Calculated properties

crystal & case & theory & remark & result \\
\hline
Si–Si bond breaking by NH$_3$ attack on Si(SiH$_3$)$_2$(OH)-SiH$_3$ in water (cluster model for Si) & 3 further explicit waters, etchant at 1 mol/L, associative path & LC-ωPBE-D3(BJ)/SMD//B3LYP-D4 & this method missed its lab check; rough, as its top isn't a saddle & largest free energy barrier at 25 °C measured from the reactants or any preceding minimum 130.1 kJ/mol; log10 of the Eyring rate constant per bond (s⁻¹) at 25 °C and 1 M etchant -10.0 \\
the aqueous cleavage of the Si-N bond of Si(NH2)2(OH)-N(SiH3)2 (a cluster model of silicon nitride) by OH⁻ with N(CH3)4⁺ & 3 further explicit waters, etchant at 1 mol/L, its parts already together, associative path & PBE0-D3(BJ)/SMD//B3LYP-D4 & this method missed its lab check; ωB97M-V's Si-N barriers are far below those from measured etch rates & largest free energy barrier at 25 °C measured from the reactants or any preceding minimum 65.6 kJ/mol; per-bond log10 TST rate (rate in s⁻¹) for 1 M preassociated etchant at T = 25 °C 1.3 \\
HF$_2$⁻ attack, with NH$_4$⁺, on the Si-Si bond of SiH-Si in water, at a corner site of a ten-atom Si cluster capped with H that models a Si(111) surface & 3 further explicit waters, etchant at 1 mol/L, its parts already together, associative path & r²SCAN-D4/SMD//B3LYP-D4 & this method missed its lab check; rough, as its top isn't a saddle & largest free energy barrier at 25 °C measured from the reactants or any preceding minimum 122.1 kJ/mol; per-bond log10 TST rate (rate in s⁻¹) for 1 M preassociated etchant at T = 25 °C -8.6 \\
Si–H bond scission in SiH$_2$(OH)-H by F⁻(aq) & 3 further explicit waters, etchant at 1 mol/L, associative path & DLPNO-CCSD(T)/CBS//B3LYP-D4 plus ωB97M-V/SMD solvation & this method missed its lab check & largest free energy barrier at 25 °C measured from the reactants or any preceding minimum 94.4 kJ/mol; log10 of the Eyring rate constant per bond (s⁻¹) at 25 °C and 1 M etchant -3.7 \\
cleavage of the Si–N bond of the silicon nitride cluster model Si(OH)$_3$-NHSiH$_3$ by HF in aqueous solution & 4 further explicit waters, etchant at 1 mol/L, associative path & ωB97M-V/C-PCM//B3LYP-D4 & this method missed its lab check; ωB97M-V's Si-N barriers are far below those from measured etch rates & largest free energy barrier at 25 °C measured from the reactants or any preceding minimum 53.4 kJ/mol; log10 of the Eyring rate constant per bond (s⁻¹) at 25 °C and 1 M etchant 3.4 \\
wet-etch step in which aqueous OH⁻ cleaves SiH$_2$(OH)-H at the Si-H bond & 3 further explicit waters, etchant at 1 mol/L, an alternative to the lowest path found, associative path & PBE0-D3(BJ)/SMD//B3LYP-D4 & this method missed its lab check & largest free energy barrier at 25 °C measured from the reactants or any preceding minimum 58.7 kJ/mol \\
the aqueous cleavage of the Zr-N bond of ZrF3-NH2 (a cluster model of the oxidised surface of a nitride of Zr) by OH⁻ & 3 further explicit waters, etchant at 1 mol/L, hydrolysis & PBE0-D3(BJ)/SMD//B3LYP-D4 & this method missed its lab check; the metal has fewer neighbors than in many solids, so may react far more easily than its film; the metal may hold too few waters; ωB97M-V's barriers on metals are below measured ones & largest free energy barrier at 25 °C measured from the reactants or any preceding minimum 44.1 kJ/mol; log10 of the Eyring rate constant per bond (s⁻¹) at 25 °C and 1 M etchant 5.1 \\
Si-C scission of Si(OH)$_3$-C$_6$H$_5$ by F⁻ in water, modelling a low-k film before or after plasma exposure & 3 further explicit waters, etchant at 1 mol/L, associative path & ωB97M-V/C-PCM//B3LYP-D4 & this method missed its lab check & largest free energy barrier at 25 °C measured from the reactants or any preceding minimum 127.8 kJ/mol; log10 of the Eyring rate constant per bond (s⁻¹) at 25 °C and 1 M etchant -9.6 \\